{"formula": "InGa6P7", "sg": "P1", "case": "substitutional germanium on the gallium site (site 2 of 3), 1/12 substitution", "xc": "r²SCAN", "calculated largest energy gap near the Fermi level [eV]": 1.440, "calculated energy separation between the highest filled and lowest empty states [eV]": 0.000}
{"formula": "TaMo3Ge4Si4", "sg": "Pm", "case": "neutral carbon interstitial, 24-atom host supercell, chemical potentials taken from the elemental phases", "xc": "PBEsol", "E_f [eV]": 2.7}
{"formula": "ordered Hf0.5Zr0.5O2", "sg": "I41/a", "case": "neutral hydrogen interstitial, 24-atom simulation cell", "xc": "PBEsol", "largest atomic shift in the host crystal [Å]": 0.502}
{"formula": "NbVO5", "sg": "P21/m", "case": "substitutional tantalum on the vanadium site, dopant: Ta, 25%", "xc": "AM05", "calculated largest energy gap near the Fermi level [eV]": 1.798, "calculated energy separation between the highest filled and lowest empty states [eV]": 1.798}
{"formula": "ScMn6Sn6", "sg": "P6/mmm", "case": "substitutional germanium on the tin site (site 3 of 3), 1/18 substitution", "xc": "PBEsol", "substitutional energy [eV]": 0.0}
{"formula": "InB5P3As3", "sg": "Cm", "case": "neutral indium-on-arsenic antisite defect (next to 2 B), 36-atom host supercell, chemical potentials taken from the elemental phases", "xc": "PBEsol", "E_f [eV]": 0.9}
{"formula": "AcOH", "sg": "F-43m", "case": "As substituting for O, 1 in 8", "xc": "HSE06", "calculated largest energy gap near the Fermi level [eV]": 2.463, "calculated energy separation between the highest filled and lowest empty states [eV]": 0.448, "net spin magnetic moment per cell [Bohr magnetons]": 1, "largest on-site spin moment [Bohr magnetons]": 0.346}
{"formula": "half-Heusler ZrPdGe", "sg": "F-43m", "xc": "evGW0@r2SCAN", "calculated largest energy gap near the Fermi level [eV]": 1.078, "calculated energy separation between the highest filled and lowest empty states [eV]": 1.078}
{"formula": "Cd6S5Se", "sg": "C222", "xc": "r²SCAN", "unit-cell edge length a [Å]": 5.922, "b-axis length [Å]": 17.75, "c-axis lattice parameter [Å]": 5.921}
{"formula": "spinel Mg2GeO4", "xc": "HSE06", "unit-cell edge length a [Å]": 8.247, "observed": "a = 8.225 Å (spinel)"}
{"formula": "Hf2CuZn6", "sg": "P-3m1", "xc": "r²SCAN", "near-Fermi-level density of states (DOS, window half-width ≈ 0.4 eV) [states/eV per atom]": 0.571}
{"formula": "Zr2InN (11-20)", "sg": "R-3m", "case": "t_film = 9.8 Å", "xc": "vdW-DF3-opt2", "near-Fermi-level density of states (DOS, window half-width ≈ 0.2 eV) [states/eV per atom]": 0.457}
{"formula": "Ca2HfO4", "sg": "Pbam", "xc": "r²SCAN", "bulk modulus B [GPa]": 138}
{"formula": "Au", "sg": "Im-3m", "case": "substitutional cobalt, 1/32 substitution", "xc": "BEEF-vdW", "near-Fermi-level density of states (DOS, window half-width ≈ 0.4 eV) [states/eV per atom]": 0.382, "spin polarisation in the vicinity of the Fermi level [%]": -28.85, "largest on-site spin moment [Bohr magnetons]": 1.674}
{"formula": "CaMg3O4", "sg": "Cmmm", "case": "substitutional bismuth on the calcium site, 1/6 substitution", "xc": "DD-RSH-CAM", "calculated largest energy gap near the Fermi level [eV]": 3.106, "calculated energy separation between the highest filled and lowest empty states [eV]": 2.836, "net spin magnetic moment per cell [Bohr magnetons]": 1, "largest on-site spin moment [Bohr magnetons]": 0.182}
{"formula": "La4Ti3O12", "sg": "R-3", "case": "substitutional palladium on the titanium site (site 1 of 2), 1/6 substitution", "xc": "PET-OMat-S (machine-learned potential)", "substitutional energy [eV]": 8.2}
{"formula": "HfTaSe2Te2", "sg": "P-1", "case": "neutral selenium-on-tellurium antisite defect (next to 1 Hf and 2 Ta), 24-atom host supercell, chemical potentials taken from the elemental phases", "xc": "vdW-DF-cx", "remark": "doubtful: it includes the strain energy of another functional's geometry", "E_f [eV]": -0.7}
{"formula": "rock-salt InAs (110)", "case": "t_film = 12.0 Å", "xc": "PBEsol", "surface energy [J/m^2]": 0.6, "observed": "InAs (F-43m): surface energy = 0.43 J/m² (single crystal, (110) face, indentation)"}
{"formula": "SrHOCl", "sg": "P63mc", "case": "substitutional tellurium on the chlorine site, 1/8 substitution", "xc": "r²SCAN", "substitutional energy [eV]": 4.0}
{"formula": "V5Au", "sg": "Cmmm", "case": "(100) surface, 4.4 Å film", "xc": "r2SCAN+SOC", "vacuum work function [eV]": 4.5}
{"formula": "Hf2Au3 (100)", "sg": "P4/nmm", "case": "t_film = 7.0 Å", "xc": "r2SCAN+SOC", "near-Fermi-level density of states (DOS, window half-width ≈ 0.2 eV) [states/eV per atom]": 0.552}
{"formula": "Sc3RhAl3Si2 (10-10)", "sg": "P-62m", "case": "t_film = 5.7 Å", "xc": "r²SCAN", "surface energy [J/m^2]": 1.6}
{"formula": "TaSiC2", "sg": "Cm", "case": "(010) surface, 8.1 Å film", "xc": "HSEsol", "near-Fermi-level density of states (DOS, window half-width ≈ 0.2 eV) [states/eV per atom]": 0.261}
{"formula": "ScMnRh2 (110)", "sg": "Fm-3m", "case": "t_film = 8.7 Å", "xc": "HSE06", "calculated E_gap [eV]": 0.0}
{"formula": "Zr6CuSb2", "sg": "P-62m", "xc": "r²SCAN", "near-Fermi-level density of states (DOS, window half-width ≈ 0.4 eV) [states/eV per atom]": 0.758}
{"formula": "SnGe3O8", "sg": "P2/m", "xc": "AM05", "calculated largest energy gap near the Fermi level [eV]": 1.081, "calculated energy separation between the highest filled and lowest empty states [eV]": 1.081}
{"formula": "Cs2SnHg2Te4 (010)", "sg": "C2/m", "case": "t_film = 9.4 Å", "xc": "HSE06", "mean nearest-neighbour distance [Å]": 2.990, "slab thickness between the outermost nuclei [Å]": 7.870, "shortest interatomic distance [Å]": 2.627}
{"formula": "MgRhCuSn (110)", "sg": "F-43m", "case": "t_film = 4.4 Å", "xc": "PBEsol", "vacuum work function [eV]": 3.8}
{"formula": "Ba2Pt3Cu", "sg": "R-3m", "xc": "r2SCAN+SOC", "near-Fermi-level density of states (DOS, window half-width ≈ 0.4 eV) [states/eV per atom]": 0.427}
{"formula": "Fe3AlInSi3", "sg": "P-1", "xc": "HSE06", "calculated E_gap [eV]": 0.9}
{"formula": "Zr2PdZn2 (101)", "sg": "P4/mbm", "case": "t_film = 10.0 Å", "xc": "PBEsol", "mean nearest-neighbour distance [Å]": 2.591, "slab thickness between the outermost nuclei [Å]": 9.374, "shortest interatomic distance [Å]": 2.459}
{"formula": "TaFeGe (11-20)", "sg": "P63mc", "case": "t_film = 6.1 Å", "xc": "r²SCAN", "vacuum work function [eV]": 4.6}